gaseous W(CO)2⁺ (quartet, cation of: dicarbonyltungsten) was studied in ωB97X-D3(BJ) (remark: a ground state's spin is unsure), where its Hirshfeld charge of the tungsten atom equals 0.76 e, its Hirshfeld charge on each CO ligand equals 0.12 e, its W Hirshfeld spin population equals 2.64 and its Hirshfeld spin per CO equals 0.18. the aqueous cleavage of the Si-O bond of Si(OH)3-OH by two HF (3 further explicit waters, etchant at 1 mol/L, its parts already together, associative path) was studied in ωB97M-V/C-PCM//B3LYP-D4 (remark: this method missed its lab check), where its maximum Gibbs energy rise from the reactants or any minimum to a later transition state at 25 °C equals 62.6 kJ/mol and its log₁₀(k_TST/s⁻¹) per bond (25 °C, [preassociated etchant] = 1 M) equals 1.8. the antipolar Pbca polymorph of HfO2 co-substituted with gadolinium (6.25% of metal sites) and titanium (3.12% of metal sites) and compensated by oxygen vacancies (1.56% of oxygen sites) (stress-free, one quasi-random Hf29Gd2TiO63 cell) was studied in r2SCAN+rVV10 (remark: not checked against measurements), where its pseudocubic lattice parameter, shortest axis equals 5.025 Å, its second-longest pseudocubic lattice parameter equals 5.056 Å and its maximum pseudocubic lattice parameter equals 5.234 Å. Within r2SCAN, an In atom (bonded to 5 O; 3.91 Å from the defect) at an O vacancy (charge 0; the missing O was bonded to 4 In; nearest metals In at 1.9 Å, In at 2.1 Å, In at 2.2 Å, In at 2.4 Å and Zn at 3.5 Å) in In-Zn-O in the amorphous phase (In:Zn at. ratio 1:1) (remark: not checked against measurements; a learned potential made the glass; it may ionize in a larger cell; with the core hole its sign may differ) is found to have an In 1s BE shift (initial state only) vs. mean In BE of the defect-free film of 0.08 eV and an initial-state In 1s core-level binding energy shift relative to the same atom in the defect-free structure of 0.01 eV.